Simulation summary

Q: What does r2SCAN+rVV10 give for monoclinic Nb2OTe2 (space group P2/m, no. 10)?
A: The density is 6.68 g cm⁻³, the energy relative to the most stable decomposition products is 87 meV/atom, the cohesion energy is 5.44 eV/atom and the electronic DOS g(EF) is 0.39 per eV per atom.

Q: What does r2SCAN meta-GGA give for rhombohedral Sr3Sn3Bi4 (space group R-3m, no. 166) (nonmagnetic calculation)?
A: The density is 6.65 g cm⁻³, the cohesion energy is 2.81 eV/atom and the electronic DOS g(EF) is 0.702 per eV per atom.

Task: estimate the r2SCAN+rVV10 result for RhZrSbSe5 (space group Pnma).
Answer: density 5.99 g cm⁻³, energy relative to the most stable decomposition products 70 meV/atom, cohesion energy 4.33 eV/atom and electronic DOS g(EF) 0.08 per eV per atom

Task: estimate the r2SCAN meta-GGA result for triclinic La3Th4Ga3 (space group P-1, no. 2).
Answer: density 8.68 g cm⁻³, energy relative to the most stable decomposition products 29 meV/atom, cohesion energy 4.79 eV/atom and electronic DOS g(EF) 0.91 per eV per atom